DFT results

Formula; Space group; Functional; Result
Sr₄AuGa; C2/c, no. 15; DFT-r2SCAN; "mean Bader charge (Sr) 1.14 e; mean Bader charge (Au) -1.97 e; mean Bader charge (Ga) -2.58 e"
Rb₄U₃SnS₁₂; Im3̄m, no. 229; r2SCAN+rVV10; distance to the next valence band 0.15 eV
Ca5Sb2As2; Cmce; r2SCAN+rVV10; "quadrupole coupling size (As) 11.7 MHz; highest NQR line (As) 5.92 MHz"
La3CoSi2; Pnma; DFT-r2SCAN; "nearest neighbours (Co–Si) 2.51 Å; nearest neighbours (La–Co) 2.89 Å; nearest neighbours (La–Si) 3.00 Å"
Hf2ON2; P1; DFT-HSE06; "theoretical least direct gap 3.22 eV; theoretical band gap with spin-orbit coupling 3.05 eV; theoretical least direct gap with spin-orbit coupling 3.20 eV"
Ta₃W₂Mo; P4/mmm, no. 123; DFT-r2SCAN; "colour CIELAB (L*) 75; colour CIELAB (a*) 4; colour CIELAB (b*) 0.00; colour CIELAB (C*) 4"
Na₂CaEuF₈; I4̄m2, no. 119; DFT-r2SCAN; "mean Bader basin volume (Na) 8.0 Å³; mean Bader basin volume (Ca) 11.3 Å³; mean Bader basin volume (Eu) 13.3 Å³; mean Bader basin volume (F) 14.7 Å³"
Cr₅(PO₄)₄; P1̄, no. 2; r2SCAN+U; Curie Weiss temperature -36 K
Na₂HgMnI₆; R3, no. 146; r2SCAN+U+rVV10; "hole mass (in the ab plane) 2.3 m_e; hole mass (along c) 15 m_e"
Ta2WTe6; C2/m; r2SCAN+rVV10; "field gradient Vzz (Ta) -15.9 ×10²¹ V/m²; field gradient's asymmetry (Ta) 0.54; quadrupole coupling size (Ta) 1222 MHz; highest NQR line (Ta) 254 MHz; field gradient Vzz (W) -15.4 ×10²¹ V/m²; field gradient's asymmetry (W) 0.86"
CrHf3Se8; R-3m; r2SCAN+rVV10; largest spin moment within a sphere 2.84 μB
cubic ZrV₂O₇; Pa3̄, no. 205; DFT-r2SCAN; distance to the next valence band 0.00 eV
C₂H₆ClN₅; P2₁2₁2₁, no. 19; r2SCAN+rVV10; "energy above hull 335 meV/atom; cohesive energy 3.97 eV/atom; density 1.53 g/cm³"
Pd12Cu5Au; C2/m; DFT-r2SCAN; resistivity times mean free path along worst axis 12.7 ×10⁻¹⁶ Ω m²
BaNiAl₄; Cmcm, no. 63; DFT-r2SCAN; bulk modulus 60 GPa
InGaTeSe; P3m1, no. 156; r2SCAN+rVV10; "electron mass (in the ab plane) 0.23 m_e; electron mass (along c) 0.11 m_e"